Computed values

AuAgAsPO₄ in Pm / HSE06+D3(BJ) (remark: doubtful: it includes the strain energy of another functional's geometry) / energy of mixing ΔE_mix (reference states: AgAuP₂O₄ and AgAuAs₂O₄, both in space group Pm) 16.92 meV/atom